Ir8Li3ZnGe4 in I4/mmm was studied in GAM, where its heat of formation equals -0.30 eV per atom.

Mn2Ir7 in P-31m was studied in PET-OMat-S (machine-learned potential) (remark: not the ground state), where its Hill shear modulus equals 168.9 GPa, its Young's modulus (Voigt–Reuss–Hill average) equals 407.1 GPa, its single-crystal elastic constant C11 equals 483.1 GPa, its single-crystal elastic constant C12 equals 122.4 GPa, its single-crystal elastic constant C13 equals 89.33 GPa and its single-crystal elastic constant C33 equals 502.0 GPa.

Within MS1, GaAl3SbAs3 in P3m1 is found to have a heat of formation of -0.41 eV per atom.

AlSc6LaN8 in C2/m was studied in r2SCAN meta-GGA, where its ρ_calc equals 4.710 g/cm3, its mean NN distance equals 2.154 Å, its a-axis length equals 10.25 Å, its b equals 4.636 Å, its c-axis lattice parameter equals 9.036 Å and its β angle of the conventional unit cell equals 115.9 °.

ordered Ta0.2Nb0.8Ru in P2/m was studied in PET-OMat-S (machine-learned potential), where its atomic volume equals 16.1 Å³/atom.

Within DFT (PBEsol), NbPb2BiO6 in Amm2 is found to have an atomic volume of 16.8 Å³/atom.

Within r2SCAN+D3(BJ), C16H12N2O8PtS4 in P-1 (at 4 GPa) is found to have an electron effective mass m* of 1.07 m_e.

Within DFT (PBEsol), In8Co in P-62m (under biaxial strain of +1.5% in the (0001) plane) is found to have an atomic volume of 23.1 Å³/atom.